When the neutral Mg vacancy (site 1 of 3) in Mg₃Zn₄S₆Se in P1 (calculated in a cell of 28 atoms) is calculated with DFT-PBEsol (remark: doubtful: the moment doesn't fit the electron count, so bands are partly filled on this k-mesh), the net spin moment of the cell is 1.1 μB and the largest spin moment on one atom is 0.183 μB. We ran DFT (r2SCAN) on Ga at the Zn position in ordered Cd₀.₇₅Zn₀.₂₅Te in P-43m (site fraction 1/4) (remark: doubtful) and found that its net spin moment of the cell is 0.499 μB and its largest spin moment on one atom is 0.122 μB. When I at the S position (site 1 of 4) in AlS in P6₃mc (site fraction 1/24) is calculated with PBE+D3 (remark: doubtful), the net spin moment of the cell is 0.375 μB and the largest spin moment on one atom is 0.013 μB. We ran PBE+D3(BJ) on the neutral Mo vacancy (site 2 of 2) in ordered W₀.₂₅Mo₀.₇₅Se₂ in P-6m2 (calculated in a cell of 36 atoms) (remark: doubtful: the moment doesn't fit the electron count, so bands are partly filled on this k-mesh) and found that its net spin moment of the cell is 0.734 μB and its largest spin moment on one atom is 0.113 μB. We ran DFT-PBEsol on the neutral As vacancy (next to 3 Al and 1 Ga) in ordered Ga₀.₂₅Al₀.₇₅P₀.₂₅As₀.₇₅ in Pm (calculated in a cell of 32 atoms) (remark: doubtful) and found that its net spin moment of the cell is 0.214 μB and its largest spin moment on one atom is 0.021 μB. When Cd substituting for Ga (next to 1 Ga and 3 Se) in In2Ga2SSe3 in P3m1 (1 in 8) is calculated with PBE+D3(BJ) (remark: doubtful: the moment doesn't fit the electron count, so bands are partly filled on this k-mesh), the net spin moment of the cell is 0.556 μB and the largest spin moment on one atom is 0.042 μB. When Cu at the Mn position in MnS in R-3m (site fraction 1/14) is calculated with DFT (LDA), the net spin moment of the cell is 4 μB and the largest spin moment on one atom is 4.091 μB. We ran DFT-PBEsol on a neutral Mn-on-Ti antisite in TiMnO3 in R3c (40-atom cell) and found that its net spin moment of the cell is 2.998 μB and its largest spin moment on one atom is 4.140 μB. We ran DFT-PBEsol on the neutral N vacancy (site 3 of 4) in GeSi₂N₄ in Cc (calculated in a cell of 28 atoms) and found that its net spin moment of the cell is 1 μB and its largest spin moment on one atom is 0.278 μB. We ran DFT-PBEsol on P substituting for O (site 2 of 2) in Fe2TeO6 in P42/mnm (8.33% P) (remark: doubtful) and found that its net spin moment of the cell is 9.265 μB and its largest spin moment on one atom is 2.886 μB. We ran DFT-PBE on neutral interstitial Lu in LuScSi₂O₇ in C2 (calculated in a cell of 33 atoms) and found that its net spin moment of the cell is 1 μB and its largest spin moment on one atom is 0.144 μB. We ran DFT-PBEsol on P at the Te position in ordered Mg₀.₂₅Zn₀.₇₅S₀.₇₅Te₀.₂₅ in P3m1 (site fraction 1/4) (remark: doubtful: the moment doesn't fit the electron count, so bands are partly filled on this k-mesh) and found that its net spin moment of the cell is 0.556 μB and its largest spin moment on one atom is 0.071 μB. When the neutral Al vacancy in Co₂AlPb₂ in P-3m1 (calculated in a cell of 30 atoms) is calculated with DFT (LDA) (remark: doubtful), the net spin moment of the cell is 2.854 μB and the largest spin moment on one atom is 0.530 μB. When Sb at the Se position (site 2 of 3) in ordered MoS₀.₅Se₁.₅ in P3m1 (site fraction 1/12) is calculated with hybrid DFT (HSE06) (remark: doubtful: the k-mesh, or the interpolation on it, may be too coarse), the net spin moment of the cell is 0.500 μB and the largest spin moment on one atom is 0.080 μB. We ran DFT-PBE on N at the O position in CdO in Fm-3m (site fraction 1/16) (remark: doubtful: the moment doesn't fit the electron count, so bands are partly filled on this k-mesh) and found that its net spin moment of the cell is 0.857 μB and its largest spin moment on one atom is 0.259 μB. We ran revPBE+D3(BJ) on the neutral Al vacancy (site 3 of 3) in GaAl₅N₆ in R3 (calculated in a cell of 48 atoms) and found that its net spin moment of the cell is 3 μB and its largest spin moment on one atom is 0.710 μB. When N at a substitutional site (site 1 of 2) in graphite (C) in P6₃/mmc (2.08% N-doped) is calculated with DFT (LDA) (remark: doubtful), the net spin moment of the cell is 0.185 μB and the largest spin moment on one atom is 0.014 μB. We ran DFT-PBE on a neutral In-on-As antisite (site 1 of 5) in In2Ga3As5 in P1 (30-atom cell) (remark: doubtful) and found that its net spin moment of the cell is 0.444 μB and its largest spin moment on one atom is 0.119 μB. We ran DFT-PBE on Bi substituting for Hf in cubic SrHfO3 in Pm-3m (1 in 8) (remark: doubtful) and found that its net spin moment of the cell is 0.407 μB and its largest spin moment on one atom is 0.060 μB. We ran DFT-PBE on Sb at the Te position (next to 3 Cd and 1 Zn) in ordered Cd₀.₅Zn₀.₅Se₀.₅Te₀.₅ in P3m1 (12.5% Sb-doped) (remark: doubtful: the moment doesn't fit the electron count, so bands are partly filled on this k-mesh) and found that its net spin moment of the cell is 0.668 μB and its largest spin moment on one atom is 0.143 μB. When N at the S position (6-fold site) in Rb₂GeS₃ in C2/m (16.7% N-doped) is calculated with PW91, the net spin moment of the cell is 1 μB and the largest spin moment on one atom is 0.892 μB. When Se substituting for Cl in VOCl in Pmmn (under +1.5% of biaxial strain in the (001) plane, 12.5% Se) is calculated with r²SCAN+D3(BJ), the net spin moment of the cell is 15 μB and the largest spin moment on one atom is 1.584 μB. When the neutral Sb vacancy (site 3 of 3) in BiSbTe₂ in P3m1 (calculated in a cell of 36 atoms) is calculated with PBE+D3(BJ) (remark: doubtful: the moment doesn't fit the electron count, so bands are partly filled on this k-mesh), the net spin moment of the cell is 1.221 μB and the largest spin moment on one atom is 0.087 μB. We ran DFT-PBE on Li at the Zn position in Mg₂ZnO₃ in C2/c (site fraction 1/6) (remark: doubtful) and found that its net spin moment of the cell is 0.388 μB and its largest spin moment on one atom is 0.037 μB.